DFT results

Task: estimate the r2SCAN result for Mn$_4$FeGe$_3$ (P-31m).
Answer: formation energy of the most stable exchange antisite pair 0.19 eV